DFT results

| crystal | symmetry | method | remark | result |
|---|---|---|---|---|
| triclinic InSe3 | P1 | r²SCAN+SOC | The undoped crystal's own electrons and holes change the coefficient by 10 μV/K or more up to 10¹⁹ per cm³ at 900 K, and the second set's often at heavier doping and lower temperature too. Those values, of which some even have their sign reversed, hang on the gap, and on giving electrons and holes the same relaxation time. r2SCAN usually makes a gap too narrow. HSE06 gives these bands a gap of 1.37 eV | Seebeck coefficient S of the undoped material in its most conductive direction at 600 K -757 μV/K; Seebeck coefficient S of the undoped material in its most conductive direction at 900 K -544 μV/K; thermopower S at 600 K (undoped, direction of second-highest electrical conductivity) -44 μV/K; thermopower S at 900 K (undoped, direction of second-highest electrical conductivity) 11 μV/K; Seebeck coefficient S of the undoped material at 600 K along the principal axis of lowest conductivity -630 μV/K; Seebeck coefficient S of the undoped material at 900 K along the principal axis of lowest conductivity -482 μV/K |
| tetragonal SrPd2Si2 | I4/mmm | r2SCAN | - | maximum phonon energy 38 meV |